Calculated properties

At the HSE03 level, Zr₂InN (R3̄m) (at the lattice parameters of Ti₂InN) shows a calculated VBM–CBM gap of 0.0 eV.
According to PET-MAD-S 1.6 (machine-learned potential), Cd₆Te₅Se (P31m) has a Tr(κL)/3 at 300 K of 3.304 W m⁻¹ K⁻¹, a lattice contribution to the thermal conductivity normal to the c axis at 300 K of 3.152 W m⁻¹ K⁻¹, a c-axis phonon thermal conductivity κph at T = 300 K of 3.608 W m⁻¹ K⁻¹ and a directionally averaged lattice thermal conductivity at 300 K without isotope scattering of 3.329 W m⁻¹ K⁻¹.
At the MACE-MPA-0 (machine-learned potential) level, Ba₃HfZr₂O₉ (P3̄m1) shows a volume per atom of 15 A^3/atom.
According to AM05, KNa₂Au₃P₂ (R3̄m) (under +1.5% shear between [11̄00] and [0001]) has a calculated smallest valence-to-conduction band gap at the same k-point of 0.725 eV.
At the vdW-DF3-opt1 level, CsAgCdO2 (C2/m) (on the lattice of CsNaCdO2) shows a calculated smallest valence-to-conduction band gap at the same k-point of 0.287 eV.
According to DFT (LDA), LiAl2NbO6 (R3) (remark: doubtful: it includes the strain energy of another functional's geometry) has a ΔEf of -3.1 eV atom⁻¹.
At the DFT (r2SCAN) level, Ga₂AlNP₂ (Imm2) (at p = 4 GPa) shows a unit-cell edge length a of 3.581 Å, a cell length b of 3.632 Å, a lattice constant c of 14.88 Å, a crystallographic density Dx of 4.160 g/cc, an avg. NN distance rNN of 2.140 Å and a shortest P nearest-neighbour distance of 2.271 Å.
According to hybrid DFT (HSE06), AlHfPd2 (P4/mmm) has a D(E) averaged from about 0.2 eV below to about 0.2 eV above EF of 0.551 states/eV per atom and a mean carrier speed at the Fermi energy of 5.795 10⁵ m/s.